First-principles data

Within rev-vdW-DF2, ordered GeS₀.₅Se₀.₅ (Pmn2₁) (ε_biax = -0.5% in the (010) plane) is found to have a volume of 22.1 Å³/atom.